Computed values

Compound; Symmetry; System; Method; Hole effective mass (harmonic mean over directions) [mₑ]; Strain energy [meV atom⁻¹]; Average in-plane stress (tensile positive) [GPa]
triclinic K2Li8TaNbO10; P1, triclinic; (010) plane strained biaxially by +0.8%; LDA; 2.156; 0.663; 1.487